| compound | space group | method | remark | formation energy referenced to the Pm phases of SnSi₅Ge₆ and SnSi₅C₆ [meV per atom] |
|---|---|---|---|---|
| SnSi5Ge5C | Pm | GGA-PBE | doubtful: it includes the strain energy of another functional's geometry | 196.6 |
| SnSi5Ge2C4 | Pm | SCAN | doubtful: it includes the strain energy of another functional's geometry | 393.1 |